DFT results

Task: estimate the r2SCAN result for monoclinic Zn5O4 (Cm).
Answer: cell volume per atom 12 Å³ per atom

Task: estimate the r2SCAN+U result for rhombohedral MnPoO3 (R-3).
Answer: formation energy per atom -1.4 eV/atom

Task: estimate the r2SCAN result for cubic Mn3Nb5 (Im-3m) (remark: the magnetic order is undecided).
Answer: maximum local moment m_max 0.51 μ_B, spontaneous magnetization 0.06 T, abs((N_↑ − N_↓)/(N_↑ + N_↓)) at E_F 6 % and energy change from FM to the most stable non-FM ordering 3 meV per magnetic atom

Task: estimate the r2SCAN+rVV10 result for rhombohedral HfNiBeS4 (R-3m).
Answer: formation energy per atom -1.2 eV/atom

Q: What does r2SCAN give for the (11-20) surface of MgAlNbWN4 (P3m1)?
A: The ionization potential (IP) is 3.8 eV.

Task: estimate the r2SCAN result for monoclinic Ga2Nb3LaB6 (C2/m) (spin polarisation off).
Answer: cell volume per atom 13 Å³ per atom

Task: estimate the r2SCAN+rVV10 result for monoclinic TlCd5O7H6F5(2 0 -1) surface (Pm).
Answer: γ_surf 0.7 J m-2

Task: estimate the r2SCAN result for orthorhombic WHf3N6 (Pna21).
Answer: formation energy per atom -1.4 eV/atom